Calculated properties

ThPt2 (#227), Lu_Th defect, substituted fraction x = 1/8 / PBEsol / substitution energy: -0.46 eV
Al5BN6 (#146), Ge_B defect, substituted fraction x = 1/4 / PBEsol / substitution energy: 3.15 eV
TiMoSe4 (#187), As_Se defect (next to 3 Mo), substituted fraction x = 1/16 / rev-vdW-DF2 (remark: doubtful: it includes the strain energy of another functional's geometry) / substitution energy: 1.41 eV
NbSn2S6 (#164), As_S defect (site 3 of 3), substituted fraction x = 1/24 / PBE+D3(BJ) / substitution energy: 1.56 eV
ordered Ti2Ga0.5Al0.5C (#187), Si_C defect, substituted fraction x = 1/8 / MACE-MPA-0 (machine-learned potential) / substitution energy: 3.51 eV
Zr3O (P6322), N substituting for O, 1 in 6 / MACE-MPA-0 (machine-learned potential) / substitution energy: 2.24 eV
KNi2Se2 (I4/mmm), Al substituting for Ni, 1 in 10 / r²SCAN / substitution energy: -1.11 eV
ordered Mg2Si0.25Ge0.75 (#221), Ca_Mg defect, substituted fraction x = 1/16 / PBE (remark: doubtful) / substitution energy: -0.30 eV
rock-salt LaAs (Fm-3m), Sr substituting for La, 1 in 27 / revPBE (remark: doubtful: it includes the strain energy of another functional's geometry) / substitution energy: 1.16 eV
cubic strontium titanium oxide, Bi_Ti defect, substituted fraction x = 1/8 / PBE / substitution energy: 8.78 eV
hcp Li (P63/mmc), Mg substituting for Li, 1 in 48 / PET-MAD-S 1.6 (machine-learned potential) / substitution energy: -0.07 eV
V6FeNi (#200), Mn_Fe defect, substituted fraction x = 1/4 / revTPSS (remark: doubtful: it includes the strain energy of another functional's geometry) / substitution energy: 0.12 eV
Cd4Zn2S3Se3 (#156), As_S defect (next to 1 Cd and 3 Zn), substituted fraction x = 1/9 / PBEsol (remark: doubtful) / substitution energy: 2.01 eV
Si5C3 (#6), As_Si defect (site 4 of 5), substituted fraction x = 1/20 / r²SCAN / substitution energy: 0.78 eV
ordered AlP0.2As0.8 (#160), Cd_Al defect (site 1 of 5), substituted fraction x = 1/15 / PBE (remark: doubtful: it includes the strain energy of another functional's geometry) / substitution energy: 1.60 eV
ordered AlTe0.25Se0.25S0.5 (#156), Sn_Al defect (site 3 of 4), substituted fraction x = 1/16 / MACE-MPA-0 (machine-learned potential) (remark: doubtful: it includes the strain energy of another functional's geometry) / substitution energy: 0.49 eV
Mg2AgCuAs2 (#115), Ge_As defect, substituted fraction x = 1/8 / AM05 (remark: doubtful: it includes the strain energy of another functional's geometry) / substitution energy: 0.57 eV
ordered Ge0.125Sn0.875 (#215), P_Ge defect, substituted fraction x = 1/4 / PBE (remark: doubtful) / substitution energy: 0.24 eV
PbSnSeTe (#160), I_Te defect, substituted fraction x = 1/7 / PBEsol (remark: doubtful) / substitution energy: -0.33 eV
15R-silicon carbide, B_C defect (site 2 of 5), substituted fraction x = 1/20 / PBEsol / substitution energy: 2.08 eV
ordered In0.5Al0.5Sb0.5As0.5 (#156), Ge_In defect (next to 3 As and 1 Sb), substituted fraction x = 1/9 / LDA (remark: doubtful) / substitution energy: 1.03 eV
ordered Ta0.5Nb0.5C (#156), Sc_Ta defect, substituted fraction x = 1/9 / MACE-MPA-0 (machine-learned potential) / substitution energy: 0.50 eV
cubic rhenium trioxide, Cl_O defect, substituted fraction x = 1/24 / PBEsol / substitution energy: 2.70 eV
BaMg2P2 (#164), Cu_Mg defect, substituted fraction x = 1/12 / WC (remark: doubtful: it includes the strain energy of another functional's geometry) / substitution energy: 2.07 eV
ordered Hf0.5Zr0.5O2 (#31), Sc_Zr defect, substituted fraction x = 1/4 / r²SCAN / substitution energy: 2.75 eV
zincblende Si0.5Ge0.5, P_Si defect, substituted fraction x = 1/16 / PBE (remark: doubtful) / substitution energy: 0.56 eV
Y3AlN4 (#166), O_N defect (next to 6 Y), substituted fraction x = 1/16 / r²SCAN / substitution energy: -3.07 eV
Ge3Bi2Te6 (#8), Al_Ge defect (site 2 of 3), substituted fraction x = 1/9 / PET-MAD-S 1.6 (machine-learned potential) (remark: doubtful: it includes the strain energy of another functional's geometry) / substitution energy: -0.59 eV
Li6PtPb2 (P-62m), Sn substituting for Pb, 1 in 6 / MACE-MPA-0 (machine-learned potential) / substitution energy: -0.29 eV
Cr (Im-3m), Fe substituting for Cr, 1 in 32 / PBE (remark: doubtful) / substitution energy: 0.43 eV
GaAl6P7 (#8), Ti_Al defect (site 3 of 6), substituted fraction x = 1/18 / PET-OMat-S+D3(BJ) (machine-learned potential) / substitution energy: 0.91 eV
Al3PSb2 (#8), Zn_Al defect (next to 2 P and 2 Sb), substituted fraction x = 1/15 / PET-OMat-S (machine-learned potential) / substitution energy: 0.52 eV